DFT results

| Compound | Symmetry | Functional | Magnetic moment per atom [μB per atom] |
|---|---|---|---|
| rhombohedral Ni₄Ge₃P₉ | R3, no. 146 | r2SCAN | 0.00 |